DFT results

r²SCAN with HSE06's shift predicts that amorphous Hf0.31Y0.29La0.26Si0.14O1.725 (remark: a learned potential made the glass) has a calculated Tauc gap of 5.59 eV and a refractive index at a wavelength of 633 nm of 1.976.
r²SCAN with HSE06's shift predicts that amorphous Hf64Sc28Zr8 oxynitride with 22% N (remark: a learned potential made the glass) has a calculated Tauc gap of 3.63 eV and a refractive index at a wavelength of 633 nm of 2.281.